Ga2Al2B3As7 (I-4m2)
functional: r2SCAN+D3(BJ)-ATM
E_form: -0.2 eV/atom

MgIrPtZn (F-43m)
functional: rMS-RPBEl
E_form: -0.4 eV/atom

TiRu3RhAl3 (Amm2)
functional: BLYP
E_form: -0.8 eV/atom

CaLaRu4P4 (Cmmm)
functional: HSE06
E_form: -1.2 eV/atom

PdNb2Te6 (C2/m)
functional: optB88-vdW
E_form: -0.4 eV/atom

Ba4Pd4Te3Se (Imm2)
functional: GAM
E_form: -1.0 eV/atom

Ni3Zn3Ge (R-3m)
functional: PET-OMat-S (machine-learned potential)
E_form: -0.2 eV/atom

Pb3CdS4 (R-3m)
functional: LDA
E_form: -0.7 eV/atom

CuAu2AsSe4 (I-42m)
functional: HSE06
E_form: 0.0 eV/atom

ordered In0.75Ga0.25P0.5Sb0.5 (C2)
functional: PET-OMat-S (machine-learned potential)
E_form: -0.2 eV/atom

Cu5Ag3 (Amm2)
functional: r2SCAN
E_form: 0.1 eV/atom

Cd5Hg2S6Se (Imm2)
functional: HSE06
E_form: -0.6 eV/atom

Mg3Cu2Sn (P4/mmm)
functional: PET-OMAD-S (machine-learned potential)
E_form: -0.1 eV/atom

Cr7Al2 (P-3m1)
functional: PBEsol
E_form: 0.0 eV/atom

MgBi2F8 (C2/m)
functional: HSE06+D3(BJ)
E_form: -2.8 eV/atom

TiSn2S2Se4 (C2/m)
functional: r2SCAN+D3(BJ)
E_form: -0.7 eV/atom

Ti4Ga3Hg (I4/mmm)
functional: HSE06
E_form: -0.4 eV/atom

MgScCo4 (F-43m)
functional: r2SCAN
E_form: -0.2 eV/atom

LaAuCu2 (R3m)
functional: AM05
remark: doubtful: it includes the strain energy of another functional's geometry
E_form: -0.3 eV/atom

HfCuSn (P-6m2)
functional: SevenNet-l3i5 (machine-learned potential)
E_form: -0.2 eV/atom

ordered Ba2NBr0.5I0.5 (R-3m)
functional: HSE06
E_form: -1.2 eV/atom

Ca2Rh (I4/mmm)
functional: PBEsol
E_form: -0.3 eV/atom

BaCaBiBr (R-3m)
functional: r2SCAN
E_form: -1.7 eV/atom

AuCuCl6 (R-3)
functional: LAK
remark: doubtful: it includes the strain energy of another functional's geometry
E_form: -0.4 eV/atom